Calculated properties

* Pt₂Ag, (11-20) surface slab, about 12 Å thick ({110} on the underlying cubic axes), with Cu for the outermost Ag: HSE theoretical band gap 0.0 eV
* CuCdAlTe₃ (0 1 0) in #8, 6.5 Å film: WC (remark: doubtful: it includes the strain energy of another functional's geometry) surface energy γ 0.4 J/m^2
* Ba₂AuN in #166: r²SCAN+D4 (remark: doubtful) directional harmonic mean hole mass ⟨1/mh*⟩⁻¹ 0.523 m_0
* CuHg₂BSe₃S in #1: HSE (remark: doubtful: it includes the strain energy of another functional's geometry) ΔE_mix vs. I-4 CuHg₂BS₄ and I-4 CuHg₂BSe₄ -0.133 meV per atom
* TlCuTiTe₃ in #2, Tl_Te[0] (next to 3 Ti), 36-atom cell, from the pure elements: PET-OMat-S (machine-learned potential) E_form 1.5 eV
* SiGe2N4 in P21/m, (010) surface, 4.5 Å film: GGA-PBEsol E_vac − E_CBM 5.5 eV
* ZrNb₂VN₄ in #44: GGA-PBEsol mean density of states in a window of roughly ±0.2 eV centred on EF 0.418 states/eV per atom, isotropic shear modulus μ (Hill approximation) 186.0 GPa, VRH-averaged elastic modulus E 465.5 GPa, Hill-averaged Poisson ratio 0.251, polycrystalline longitudinal sound velocity 8.495 km s⁻¹, speed of sound (shear waves, polycrystal) 4.896 km s⁻¹
* LaPd₃Ge in #74: r²SCAN mean density of states in a window of roughly ±0.4 eV centred on EF 0.482 states/eV per atom, isotropic shear modulus μ (Hill approximation) 28.29 GPa, VRH-averaged elastic modulus E 77.58 GPa, Hill-averaged Poisson ratio 0.371, polycrystalline longitudinal sound velocity 3.964 km s⁻¹, speed of sound (shear waves, polycrystal) 1.795 km s⁻¹
* Ca5Zn4Ga in P4/mmm, (101) surface, 3.5 Å film: SG4 vacuum work function 3.0 eV
* La₂WMoC₃ (0 1 0) in #8, 6.8 Å film: HISS (remark: doubtful: it includes the strain energy of another functional's geometry) surface energy γ 1.7 J/m^2
* Sr₂TaNbO₆ in #123, Nb_Ta[0], 40-atom cell: r²SCAN average outward movement of the atoms coordinating the defect site 0.024 angstrom, largest displacement of a host atom 0.025 angstrom
* RhPd₇ in #225, V_Rh[0], 32-atom cell: r²SCAN mean density of states in a window of roughly ±0.4 eV centred on EF 1.698 states/eV per atom
* ordered In₀.₅Ga₀.₅P in #166: r²SCAN+rVV10 theoretical band gap 0.2 eV [observed: In0.5Ga0.5P (phase not stated): band gap 1.8 eV]
* CaPt₂AuO₆ in #12, Cl_O (3-fold site), 1 in 18: r²SCAN (remark: doubtful: the average over energy may be far from the value at the Fermi level itself, and can even change the other way) mean density of states in a window of roughly ±0.4 eV centred on EF 0.206 states/eV per atom
* NiAl₅ (1 1 0) in #123, 3.9 Å film: GGA-PBEsol theoretical band gap 0.0 eV
* SrNiF4 in Cmc21, (010) surface, 14.3 Å film: r²SCAN (remark: not the ground state) surface energy γ 0.5 J/m^2